First-principles data

Compound & Symmetry & System & Functional & Remark & Result \\
\hline
LiSc$_2$BiO$_6$ & R3 & biaxial ε$_∥$ = -1.5%, (0001) plane & PET-OMAD-S (machine-learned potential) & - & energy relative to the unstrained cell 4.117 meV/atom; mean in-plane stress, positive in tension -3.811 GPa \\
Ta$_4$RuCo$_7$ & P2/m & +2.4% (001) biaxial strain, out-of-plane dimension fixed & GGA-PBEsol & doubtful & energy relative to the unstrained cell 24.69 meV/atom \\
Ca$_2$Al$_2$Te$_5$ & P-3m1 & +1.6% (0001) biaxial strain, out-of-plane dimension fixed & rev-vdW-DF2 & - & energy relative to the unstrained cell 3.822 meV/atom; mean in-plane stress, positive in tension 1.150 GPa \\
PtNi4Al5 & P4/m & -3% biaxial strain in the (001) plane & EAM (force field) & doubtful: it relaxed to a cell whose proportions differ from the given one's by over 8% & energy relative to the unstrained cell 2.066 meV/atom; mean in-plane stress, positive in tension -0.679 GPa \\